{"formula": "a-In-Ga-O (cation ratio In:Ga = 1:5)", "case": "O atom (bonded to 3 Ga at 1.87 to 1.98 Å), defect-free, melt-quenched sample 2", "xc": "LAK on r2SCAN geometries", "remark": "such values missed their lab check; a learned potential made the glass", "¹⁷O C_Q [MHz]": 4.37}
{"formula": "gaseous Zr(MeCp)Me", "case": "name: methyl(methylcyclopentadienyl)zirconium", "xc": "B2GP-PLYP-D3(BJ)//ωB97X-D3(BJ)", "remark": "the singlet is spin-contaminated, so the true gap is probably about twice this", "ΔE_elec(singlet − triplet) [eV]": 0.13}
{"formula": "hexagonal lanthanum oxide", "sg": "P3̄m1, #164", "case": "V_O, charge -2, spin 1, on the O site with 4 La at a mean 2.39 Å, about C3v symmetry, nucleus: La with 7 O at 2.37 to 2.77 Å, 6.02 Å from the atom with the most spin", "xc": "r2SCAN on HSE06 geometries", "remark": "hardly checked against measurements for such a metal; the orbital term is left out, and may be large; the isotropic part lacks core polarization", "¹³⁹La isotropic hyperfine coupling constant [MHz]": -65.6, "b(¹³⁹La) (A∥ = a_iso + 2b) [MHz]": -6.01}
{"formula": "bare rutile TiO2(110)", "case": "surface Ti atom (bonded to 5 O, and to N of the adsorbate; 1.0 Å below the adsorbate-free surface's top heavy atom) beside the adsorbed product of the step Hf(NMe2)4 → Hf(NMe2)3* + NMe2*, coverage 0.87 per nm²", "xc": "PBEsol ΔSCF on r2SCAN+rVV10 geometries", "remark": "its lab check passed, but had no case like this; the product may have lower forms; less sure, as electrons probably drifted into a level that the hole pulls down; less sure for a transition metal in a compound", "titanium 2p3/2 core-electron binding energy shift (ΔCEBE) from the same level in the substrate [eV]": -0.30}
{"formula": "gaseous nPrCHO", "case": "name: butanal", "xc": "ωB97X-D3(BJ)", "zero-point energy [eV]": 3.098}
{"formula": "reaction Mo((CH3)3CN)(NH3)* → Mo((CH3)3CN)(NH2)* + H* on Mo/N-terminated β-Mo2N(001)", "xc": "harmonic transition-state theory on rev-vdW-DF2", "remark": "this method missed its lab check on barriers; the program warned about an electronic state", "log10 of the forward rate coefficient in s⁻¹ at 200 °C": 11.4, "log10 of the forward rate coefficient in s⁻¹ at 300 °C": 11.6, "log10 of the forward rate coefficient in s⁻¹ at 400 °C": 11.7, "log10 k_b (s⁻¹ per site, unit coverages) at 300 °C": -2.1}
{"formula": "surface decomposition of CH₃CCH* to CH₃CC* + H* on the Al termination of RuAl(100)", "xc": "RPBE//rev-vdW-DF2", "remark": "not checked against measurements; the program warned about an electronic state", "energy of reaction with all species adsorbed separately [eV]": 0.54}
{"formula": "short-circuited TaN(111)/Al₀.₆₇Sc₀.₃₃N(0001)/TaN(111) capacitor with a wurtzite film and Ta-terminated electrodes", "case": "t_FE = 8 cation layers, ordered alloy (minority-cation zigzag chains), B1-TaN strained to match the FE, single domain, abrupt electrode/FE interfaces", "xc": "r2SCAN+rVV10", "remark": "not checked against measurements; the electrode is strained by up to 5.4%; a band edge is near the Fermi level in r2SCAN+rVV10, so carriers may spill into the film", "out-of-plane electric field E_film (negative if opposed to the polarization P) [MV/cm]": -4.2}
{"formula": "3-atom Co cluster on the Cu(111) surface", "case": "no reaction with the surface", "xc": "r2SCAN+rVV10", "remark": "this method missed its lab check", "energy of the heaped or upright form less the flat-lying form [eV]": 1.21}
{"formula": "B3-type GaN with Sc at 8.33% cation-site occupancy", "case": "zero stress, one Ga₄₄Sc₄N₄₈ special quasirandom structure (SQS)", "xc": "HSE06 on r2SCAN+rVV10 geometries", "remark": "this method missed its lab check", "theoretical E_gap (counting any defect levels) [eV]": 3.26}
{"formula": "180° ferroelectric domain wall lying in the (213̄0) plane of wurtzite Al₀.₉₁₇Ga₀.₀₈₃N", "case": "IDB* wall with one kink per 2.5 unit cells, moving by kink propagation, one random alloy configuration with 216 sites", "xc": "r2SCAN on r2SCAN+rVV10 geometries", "remark": "not checked against measurements", "DW energy [mJ/m²]": 296}
{"formula": "gas-phase dissociative electron attachment e⁻ + SnCl3(SMe) → SnCl3⁻ + SMe", "xc": "ωB97M-V//ωB97X-D3(BJ)", "remark": "not checked against measurements", "thermodynamic threshold energy at 0 K [eV]": -1.35}
{"formula": "amorphous In-Ga-Zn oxide (In:Ga:Zn = 1:3:2)", "case": "In atom (bonded to 6 O; 3.25 Å from the defect) at interstitial H (charge -1; as a hydroxyl; nearest metals Ga at 2.4 Å, Ga at 2.5 Å, Ga at 2.5 Å, Ga at 2.7 Å and In at 3.3 Å)", "xc": "HSE06 on r2SCAN geometries", "remark": "such values missed their lab check, which had only other elements; a learned potential made the glass; it may ionize in a larger cell; metals trap two of the electrons, and in HSE06 such forms are almost never as stable as charge +1", "¹¹⁵In C_Q [MHz]": -282}
{"formula": "anion-doped polar o-HfO₂ with 9.38% of the anion sites occupied by N and 4.69% of the O sites vacant as charge compensation", "case": "σ = 0, Hf₃₂O₅₅N₆ supercell", "xc": "DFT-r2SCAN", "remark": "not checked against measurements", "bulk modulus K (VRH) [GPa]": 222, "polycrystalline shear modulus in the Hill approximation [GPa]": 101}
{"formula": "rock salt GaN with Mg on 12.5% of the cation sites and Zr on 12.5% of the cation sites", "case": "stress-free, one quasi-random Ga36Mg6Zr6N48 cell", "xc": "r2SCAN+rVV10", "remark": "this method missed its lab check", "ΔE relative to wurtzite [meV per formula unit]": 498.9}
{"formula": "perovskite CaTiO₃ with 1 V_Ca + 1 V_O per 8 f.u.", "case": "stress-free P1 cell, most stable ordering found, pseudocubic frame with a ≤ b ≤ c", "xc": "r2SCAN+rVV10", "remark": "not checked against measurements; functionals give different space groups; the cell is polar, so this may be a frozen ferroelectric's response; includes local shifts around the defects", "P_ion (formal charges) [μC/cm2]": 17.9}